Computed values

We ran ωB97M-V/C-PCM//B3LYP-D4 on the aqueous cleavage of the Al-O bond of [Al(OH)(H2O)4-OH2]²⁺ by water (3 further explicit waters, in pure water, water exchange) (remark: this method missed its lab check; the change with temperature is unreliable; continuum solvation is poor at so high a charge; ωB97M-V's barriers on metals are below measured ones) and found that its log10 of the pseudo-first-order Eyring rate constant per bond in s⁻¹ at 80 °C in pure water is 8.6 and its log10 of the pseudo-first-order Eyring rate constant per bond in s⁻¹ at 160 °C in pure water is 9.6. We ran r2SCAN on monoclinic (P21/c) ZrO2 with Y on 3.12% of the cation sites and V on 3.12% of the cation sites (stress-free, one quasi-random Zr30YVO64 cell) and found that its εr^S (static, mean) is 21.2, its smallest principal component of the clamped static dielectric tensor is 17.0, its intermediate principal component of the static permittivity tensor (clamped) is 22.1 and its maximum principal static dielectric constant, strain-clamped is 24.6. We ran ωB97M-V//r²SCAN+rVV10 on Ti(NEtMe)4 adsorbed on α-cristobalite SiO2(101) with 4.9 single silanols per nm² (coverage 0.61 per nm², reacted: TiC12H33N4 (with H from the surface, on O)) (remark: the same calculation in r2SCAN+rVV10 missed its lab check; other products may be lower) and found that its E_ads for reactive adsorption from the gas phase (negative if exothermic) is -1.96 eV. We ran HSE06 on Sr on Hf's site next to interstitial H in monoclinic HfO2 (space group P21/c) (net spin 1 μB at charge 0 and 0 μB at charge -1) (remark: one charge is never the lowest (negative U); such values missed their lab check) and found that its energy of the effective phonon mode at charge 0, 1D configuration coordinate for the 0/-1 transition is 27 meV, its structural relaxation energy of the q = -1 state from the atomic positions of the q = 0 state is 1.64 eV, its Huang–Rhys factor in charge state -1, starting from the geometry of charge state 0 is 51, its energy of the effective phonon mode at charge -1, 1D configuration coordinate for the 0/-1 transition is 29 meV and its luminescence band width at 0 K for capture of an electron by the defect with charge 0 is 0.62 eV.